formula; symmetry; system; method; result
trigonal InGaNSb; #156; +1% isotropic strain within the (0001) plane; PBEsol; volume 21.7 Å3/atom
orthorhombic ScAlTe2H2; #25; at p = 16 GPa; r2SCAN; density of states within about 0.2 eV of the Fermi energy 0.171 states/eV per atom